DFT results

reaction Ti(CH3CH(CH3)OH)(CH3CH(CH3)O)(NH2)* → Ti(CH3CH(CH3)O)(NH2)* + CH3CH(CH3)OH* on N/Ti-terminated TiN(100) by rev-vdW-DF2 → breaking Ti-O bond distance at the TS 2.92 angstrom, absolute value of the transition-state imaginary frequency, frozen slab 65 1/cm, q_Bader(ads) at the TS 0.00 e, ZPVE correction to the forward barrier height -0.03 eV